First-principles data

As4Ga4InP [R3m], under an applied pressure of 2 GPa; HSE; wavenumber of the lowest-lying optical phonon at the Brillouin zone centre (negative if imaginary): 40.09 1/cm
CY3Zn [Pm-3m]; r²SCAN; volumetric mass density: 4.913 g/cm3; nearest-neighbor distance averaged over all atoms: 2.643 angstrom; a-axis lattice constant: 4.881 angstrom; average distance from the Zn site to its 12 nearest neighbors: 3.452 angstrom